Simulation summary

Formula, Space group, System, Method, Remark, Result, observed
trigonal ReHfSi, "P31m, #157", "Va_Si (q = 0) defect (9-fold site), 27 atoms/cell", vdW-DF-cx, -, density of states within about 0.4 eV of the Fermi level 0.448 states/eV per atom, -
rhombohedral Ga2TeSe, "R3m, #160", -, LDA, -, formation energy -0.42 eV per atom, -
orthorhombic SnHfO4, "Cmmm, #65", "(010) slab, thickness t = 13.8 Å", PBE, -, electron affinity 5.57 eV, -
cubic CoFe, "Pm-3m, #221", -, PBE, -, magnetic moment 2.22 μB per atom, saturation moment per atom 2.4 μB (nearly complete atomic order)
CuGaSSe, Cc, "neutral Se vacancy, under +0.75% of biaxial strain in the (001) plane ({001} on the underlying tetragonal axes), 32-atom cell, from the pure elements", PW91, doubtful: it includes the strain energy of another functional's geometry, formation energy 2.31 eV, -
hexagonal HAl5O8, "P6_3mc, #186", "Va_O (q = 0) defect (site 2 of 4), pure-element reservoirs, 28-atom supercell", LDA, doubtful: it includes the strain energy of another functional's geometry, formation energy 7.30 eV, -
HfSn3O8, Cmmm, -, LAK, -, calculated widest gap near the Fermi level 2.655 eV; calculated gap between filled and empty levels 2.655 eV, -
NbNBr, P3m1, -, PBE+D3(BJ), -, volume 17.4 Å³ per atom, -